First-principles data

## Rh(cyclo[C(CHCH3)CHCHCHCH]) adsorbed on Rh(111) precovered with 4.0 N per nm², 1.01 nm² cell
rev-vdW-DF2 results
remark: this method missed its lab check on clean surfaces
ΔE$_{f}$ (vs. Rh(s), CH$_{4}$(g), H$_{2}$(g)): 6.36 eV

## adsorbed CHCHC on ε-TaN(10$\bar{1}$1) (N termination)
optB88-vdW//rev-vdW-DF2 results
remark: the same calculation in rev-vdW-DF2 missed its lab check
energy of formation from CH$_{4}$(g) and H$_{2}$(g): 2.76 eV